Within HSE06 on r²SCAN geometries, an O atom (neighbours Zn at 1.86 Å (which has 3 O), Ga at 1.92 Å (4 O), Zn at 2.14 Å (5 O), In at 2.27 Å (5 O); 3.47 Å from the defect) at an O vacancy (charge +2; the missing O was bonded to 1 In and 2 Zn; nearest metals Zn at 2.6 Å, Zn at 2.7 Å, In at 3.1 Å, Zn at 3.5 Å and Ga at 3.6 Å) in a-InGaZnO₄ model prepared by cooling at 270 K/ps (remark: such values missed their lab check; a learned potential made the glass; includes a lasting rearrangement of the glass) is found to have a C_Q (e²qQ/h) of ¹⁷O of 3.19 MHz and an asymmetry parameter η of the electric field gradient tensor of 0.40.